DFT results

Q: What does r2SCAN meta-GGA give for Mo5As4 in I4/m?
A: The phonon energy at which the cumulative resistivity at 77 K reaches 50% of its total is 17 meV.